compound	system	functional	e²qQ/h of ²⁷Al [MHz]	net spin within the atom's Voronoi cell [electrons]
wurtzite aluminum nitride	Si–Be defect pair (Si_Al–Be_Al), charge +1, spin 1/2, about Cs symmetry, nucleus: Al with 4 N at 1.87 to 1.90 Å, 1.89 Å from the atom with the most spin, mean of 2 alike	DD-PBE0 on HSE06 geometries	4.92	-0.002
α-alumina	Mo interstitial defect, charge +1, spin 1/2, about Ci symmetry, nucleus: Al with 6 O at 1.84 to 1.97 Å, 3.69 Å from the atom with the most spin, mean of 2 alike	PBEsol on HSE06 geometries	-2.78	0.003